| formula | symmetry | system | method | result |
|---|---|---|---|---|
| SrCaCdBiAs | Cmc2$_{1}$ | - | r2SCAN+rVV10 | field gradient Vzz (Sr) 1.17 ×10²¹ V/m²; field gradient's asymmetry (Sr) 0.68; quadrupole coupling size (Sr) 8.59 MHz; highest NQR line (Sr) 1.38 MHz; field gradient Vzz (Ca) 1.38 ×10²¹ V/m²; field gradient's asymmetry (Ca) 0.48 |
| Cs$_{3}$MnS$_{3}$ | Cmce | - | r2SCAN+rVV10 | energy above hull 23 meV/atom; cohesive energy 3.43 eV/atom; density 3.89 g/cm³ |
| Ac$_{2}$(CN$_{2}$)NCl | Cmmm | - | r²SCAN | electrons per atom (filled shells, N 2p) 3.8; band centre from the valence band top (filled shells, N 2p) -3.20 eV; electrons per atom (filled shells, Cl 3p) 5.4; band centre from the valence band top (filled shells, Cl 3p) -4.20 eV |
| Cs2UCl2F4 | C2/m | - | r2SCAN+U | nearest neighbours (U–F) 2.14 Å; nearest neighbours (U–Cl) 2.75 Å; nearest neighbours (Cs–F) 3.07 Å |
| Ba$_{2}$CoCuN | P4/mmm | - | r²SCAN | mean Bader charge (Ba) 1.15 e; mean Bader charge (Co) 0.12 e; mean Bader charge (Cu) -0.92 e; mean Bader charge (N) -1.50 e |
| Y$_{2}$PdCu$_{3}$ | Pmm2 | - | r²SCAN | nearest neighbours (Cu–Cu) 2.39 Å; nearest neighbours (Pd–Cu) 2.51 Å; nearest neighbours (Y–Cu) 2.99 Å; nearest neighbours (Y–Pd) 3.02 Å |
| Y$_{3}$Ir$_{9}$Sn$_{3}$Si$_{2}$ | P$\bar{6}$2m | 193Ir nuclear gamma resonance (NGR) spectrum | r²SCAN | mean isomer shift against Ir metal -0.32 mm/s |
| Nb$_{2}$V$_{4}$Si$_{3}$C$_{3}$ | C2/c | - | r²SCAN | field gradient Vzz (Nb) -2.11 ×10²¹ V/m²; field gradient's asymmetry (Nb) 0.40; quadrupole coupling size (Nb) 16.4 MHz; highest NQR line (Nb) 2.69 MHz |